First-principles data

When BBa2Br2Pt2 (space group I4/mmm, No. 139) is calculated with r2SCAN, with faces that a learned potential relaxed and DFT didn't, the E_f (5 nm NP, from slabs relaxed by MLIP, not DFT) is -1.343 eV/atom.